First-principles data

[PET-OMat-S (machine-learned potential)] tetragonal Ca₂SrBa₃ (space group P4/mmm, #123): volume = 55.2 Å³ per atom
[PBEsol] Ti4IrRh (space group P4/mmm), neutral Rh-on-Ir antisite, 24-atom cell: density of states within about 0.4 eV of the Fermi level = 0.602 states/eV per atom
[PBEsol] Ba2AuCu (space group Fm-3m): elastic constant C44 = 15.32 GPa, Poisson's ratio (Hill average) = 0.307, longitudinal speed of sound in a polycrystal = 2.708 km/s, transverse speed of sound in a polycrystal = 1.430 km/s, elastic Debye temperature = 153.9 K
[HSE06] TiV2, (110) film, about 9 Å thick, with Sc for the outermost Ti: calculated band gap = 0.00 eV